DFT results

BEEF-vdW gives BeNa2SiTeSe3 (P1) (remark: doubtful) an average electron effective mass of 1.16 m_e.
PBEsol predicts that Ga$_{6}$Sr$_{4}$O$_{12}$S (I$\bar{4}$3m, cubic) (biaxially strained by +0.75% in the (001) plane) has an average electron effective mass of 0.41 m_e.
r2SCAN predicts that TiCsSe$_{2}$ (C2/c, monoclinic) (biaxially strained by -1% in the (100) plane) (remark: doubtful) has an average electron effective mass of 1.88 m_e.
r2SCAN predicts that NbLi$_{3}$O$_{4}$ (I$\bar{4}$2m, tetragonal) (remark: doubtful) has an average electron effective mass of 2.72 m_e.
PBEsol gives zircon-type VYO$_{4}$ (ε$_{biax}$ = +2% in the (100) plane, all other strains zero) an average electron effective mass of 1.13 m_e.
HLE17 gives WTeO$_{6}$ (P$\bar{3}$, trigonal) an average electron effective mass of 0.60 m_e.
PBEsol gives Ga3BP4 (I-42m) (I-42m order) an average electron effective mass of 0.31 m_e.
r2SCAN gives ordered Sr$_{0.8}$Ba$_{0.2}$O (I4/m, tetragonal) (remark: doubtful) an average electron effective mass of 0.52 m_e.
r2SCAN+D3(BJ) predicts that GeIBr$_{2}$ (C2/m, monoclinic) (at 2 gigapascals) has an average electron effective mass of 0.72 m_e.
rVV10 predicts that C12H14Cl2N2O8 (P-1) (remark: doubtful) has an average electron effective mass of 2.42 m_e.
HSE06 gives B2PAs (R3m) (-1.2% biaxial strain in the (10-10) plane) an average electron effective mass of 0.29 m_e.
r2SCAN+rVV10 gives cubic PbHfO3 (Pm-3m) an average electron effective mass of 0.28 m_e.
r2SCAN+D3(BJ) predicts that ordered HfPtS$_{1.5}$Se$_{2.5}$ (P3m1, trigonal) has an average electron effective mass of 0.57 m_e.
PBEsol predicts that HgMg$_{2}$C$_{3}$N$_{6}$ (C2/m, monoclinic) (remark: doubtful) has an average electron effective mass of 1.08 m_e.
HSE06 gives Na$_{9}$PTe$_{3}$ (Pm$\bar{3}$m, cubic) an average electron effective mass of 0.22 m_e.
TM gives Ga$_{2}$CdO$_{4}$ (P$\bar{4}$2m, tetragonal) an average electron effective mass of 0.23 m_e.
SCAN predicts that ThSeF2 (Pmmn) has an average electron effective mass of 2.90 m_e.
HSE06+D3(BJ) predicts that PtHf$_{2}$S$_{2}$Se$_{4}$ (Cm, monoclinic) (uniaxial strain ∥ [001]: +1%) has an average electron effective mass of 1.38 m_e.
TASK gives ordered Mg$_{0.4}$Cd$_{0.6}$S$_{0.8}$Se$_{0.2}$ (I$\bar{4}$m2, tetragonal) an average electron effective mass of 0.29 m_e.
r2SCAN predicts that ordered Mg$_{0.25}$Hg$_{0.5}$Zn$_{0.25}$Te (Pmm2, orthorhombic) has an average electron effective mass of 0.07 m_e.
r2SCAN gives Al$_{4}$In$_{2}$As$_{3}$P$_{3}$ (P3m1, trigonal) (biaxially strained by -0.75% in the (0001) plane) an average electron effective mass of 0.34 m_e.
SCC-DFTB+LJ (tight binding) gives C$_{8}$H$_{6}$S$_{2}$ (P2$_{1}$/c, monoclinic) an average electron effective mass of 7.62 m_e.
rMGGAC predicts that RbCuC2 (P42/mmc) has an average electron effective mass of 0.46 m_e.
optB88-vdW predicts that O1-NiO$_{2}$ (uniaxial strain ∥ [1$\bar{1}$00]: -0.8%) (remark: doubtful: it relaxed to a cell whose proportions differ from the given one's by over 8%) has an average electron effective mass of 0.77 m_e.
r2SCAN predicts that GaScYN$_{3}$ (Imm2, orthorhombic) (at 2.5 gigapascals) has an average electron effective mass of 0.38 m_e.
mTASK gives CdSiP2 (I-42d) (-1.6% uniaxial strain along [110]) an average electron effective mass of 0.34 m_e.
vdW-DF-cx predicts that Sn$_{2}$LaKO$_{6}$ (P4/mmm, tetragonal) (uniaxial strain ∥ [100]: -1.2%) has an average electron effective mass of 0.17 m_e.
r2SCAN+D3(BJ) predicts that CBr4 (I-42m) (at 2 GPa) has an average electron effective mass of 0.98 m_e.
PBEsol predicts that Ag2PtF6 (P-3m1) (on the lattice of K2PtF6) has an average electron effective mass of 0.53 m_e.
PBEsol predicts that TlNO$_{2}$ (P3$_{1}$21, trigonal) (biaxially strained by +2.4% in the (0001) plane) has an average electron effective mass of 1.12 m_e.
TASK predicts that CdH$_{12}$TeO$_{9}$ (R3, rhombohedral) (remark: doubtful) has an average electron effective mass of 2.46 m_e.
r2SCAN+D3(BJ) gives C2H6Zn (P21/c) (on the lattice of C2H6Cd) an average electron effective mass of 0.65 m_e.